DFT results

- amorphous InGaZnO4, Ga atom (bonded to 4 O; 3.88 Å from the defect) at interstitial H (charge -1; as H on metal; nearest metals Zn at 1.7 Å, Zn at 1.7 Å, Ga at 2.8 Å, Zn at 3.4 Å and Ga at 3.5 Å): LAK on r²SCAN geometries (remark: such values missed their lab check; a learned potential made the glass; usually not the lowest form at this charge; includes a lasting rearrangement of the glass) NQCC C_Q for Ga-71 -11.4 MHz